First-principles data

MoS2, nanosheet, +1.5% uniaxial strain along the shortest lattice vector by DFT (PBEsol) -> mean distance to the nearest neighbour 2.387 Å, height between the outermost atoms 3.107 Å, shortest distance from Mo to its first shell of neighbours 2.387 Å, longest distance from Mo to its first shell of neighbours 2.399 Å, transverse strain in the plane -0.356 %
Sn3SiS2Se6 (No. 164), fixed Sn3GeS2Se6 cell by PBE+D3(BJ) -> mean distance to the nearest neighbour 2.643 Å, mean distance from the Si site to its 6 nearest neighbours 2.558 Å
Ga2InAs2Sb (No. 119), under +1.2% shear between [110] and [001] by DFT (PBEsol) -> mean distance to the nearest neighbour 2.536 Å, shortest distance from Sb to its first shell of neighbours 2.617 Å, longest distance from Sb to its first shell of neighbours 2.625 Å
Co4Mn2GeSb (No. 166), (0001) in-plane biaxial strain of -3%, no out-of-plane cell relaxation by DFT-LDA -> mean distance to the nearest neighbour 2.382 Å, shortest distance from Ge to its first shell of neighbours 2.355 Å, longest distance from Ge to its first shell of neighbours 2.394 Å
TlCaF3 (Pm-3m), on the lattice of CsCaF3 by r2SCAN meta-GGA -> mean distance to the nearest neighbour 2.450 Å, mean distance from the Tl site to its 12 nearest neighbours 3.200 Å
CuBr (F-43m), on the lattice of CuCl by DFT (PBE) -> mean distance to the nearest neighbour 2.356 Å, mean distance from the Br site to its 4 nearest neighbours 2.356 Å
TiPbO3 (No. 38), fixed PbZrO3 cell by DFT (PBE) -> mean distance to the nearest neighbour 1.974 Å, mean distance from the Ti site to its 6 nearest neighbours 2.136 Å
BiRuO3 (R3c), +2.4% uniaxial strain along [0001], other dimensions held by r2SCAN meta-GGA -> mean distance to the nearest neighbour 2.127 Å, shortest distance from O to its first shell of neighbours 2.062 Å, longest distance from O to its first shell of neighbours 2.074 Å
WS2, nanosheet, biaxially strained in plane by +1.2% by DFT (PBEsol) -> mean distance to the nearest neighbour 2.407 Å, height between the outermost atoms 3.110 Å, shortest distance from W to its first shell of neighbours 2.407 Å, longest distance from W to its first shell of neighbours 2.407 Å
Co4GdB4 (No. 137), under uniaxial strain of +2.4% in the [110] direction, other dimensions fixed by DFT (PBE) -> mean distance to the nearest neighbour 2.018 Å, shortest distance from Co to its first shell of neighbours 2.061 Å, longest distance from Co to its first shell of neighbours 2.137 Å
MnB2 (No. 191), fixed TiB2 cell by DFT (PBEsol) -> mean distance to the nearest neighbour 1.949 Å, mean distance from the Mn site to its 12 nearest neighbours 2.361 Å
SnGeSi12 (No. 160), (0001) in-plane biaxial strain of +1.5%, no out-of-plane cell relaxation by DFT (PBEsol) -> mean distance to the nearest neighbour 2.383 Å, shortest distance from Sn to its first shell of neighbours 2.515 Å, longest distance from Sn to its first shell of neighbours 2.601 Å
Co3Mo (No. 221), fixed NbCo3 cell by DFT (PBEsol) -> mean distance to the nearest neighbour 2.534 Å, mean distance from the Mo site to its 12 nearest neighbours 2.534 Å
Sc2ZnSiO6 (P21/c), +2.25% shear strain between [100] and [010] by DFT (PBEsol) -> mean distance to the nearest neighbour 1.869 Å, shortest distance from O to its first shell of neighbours 1.763 Å, longest distance from O to its first shell of neighbours 1.822 Å
Cr2O3S3 (Cmm2), on the lattice of Mo2O3S3 by PBE+D3(BJ) (remark: doubtful) -> mean distance to the nearest neighbour 1.862 Å, mean distance from the Cr site to its first shell of neighbours 1.913 Å
VMoSe4, nanosheet by DFT (PBEsol) -> mean distance to the nearest neighbour 2.474 Å, height between the outermost atoms 3.324 Å, lattice constant a 3.267 Å, lattice constant b 5.661 Å, mean distance from the Se site to its 3 nearest neighbours 2.491 Å
Ge2SiP3, nanosheet, biaxially strained in plane by +3% by DFT (PBE) -> mean distance to the nearest neighbour 2.356 Å, height between the outermost atoms 4.792 Å, shortest distance from Ge to its first shell of neighbours 2.385 Å, longest distance from Ge to its first shell of neighbours 2.502 Å
InGaAs2 (No. 156), fixed GaInP2 cell by DFT-LDA -> mean distance to the nearest neighbour 2.405 Å, mean distance from the As site to its 4 nearest neighbours 2.433 Å
GaAlO3 (Pm-3m), on the lattice of InAlO3 by DFT (PBEsol) -> mean distance to the nearest neighbour 1.991 Å, mean distance from the Ga site to its 12 nearest neighbours 2.600 Å
ScFeO3 (No. 155), fixed FeAlO3 cell by DFT (PBEsol) -> mean distance to the nearest neighbour 1.906 Å, mean distance from the Sc site to its 6 nearest neighbours 2.049 Å
HfGeSi2O8 (No. 25), fixed HfGeTi2O8 cell by r2SCAN+rVV10 -> mean distance to the nearest neighbour 1.850 Å, mean distance from the Si site to its 4 nearest neighbours 1.832 Å
δ′-NbN (P63/mmc), +3% biaxial strain in the (0001) plane, other dimensions held by r2SCAN meta-GGA -> mean distance to the nearest neighbour 2.251 Å, shortest distance from N to its first shell of neighbours 2.251 Å, longest distance from N to its first shell of neighbours 2.251 Å
HfSn3S8, sheet by r2SCAN meta-GGA -> mean distance to the nearest neighbour 2.560 Å, height between the outermost atoms 2.947 Å, lattice constant a 3.657 Å, lattice constant b 12.74 Å, mean distance from the Hf site to its 6 nearest neighbours 2.558 Å
TaScPb2O6 (No. 123), fixed Ba2ScTaO6 cell by DFT (PBEsol) -> mean distance to the nearest neighbour 2.160 Å, mean distance from the Pb site to its 12 nearest neighbours 2.912 Å